An O atom (bonded to 2 In and 2 Zn; 2.72 Å from the defect) at interstitial H (charge -1; as H on metal; nearest metals Zn at 1.6 Å, Zn at 1.7 Å, Zn at 2.9 Å, Zn at 3.1 Å and In at 3.3 Å) in low-density amorphous InGaZnO4 (5.53 g/cm³) was studied in HSE06 on r2SCAN geometries (remark: such values missed their lab check; a learned potential made the glass; usually not the lowest form at this charge), where its ¹⁷O quadrupole coupling constant (C_Q) equals -2.62 MHz.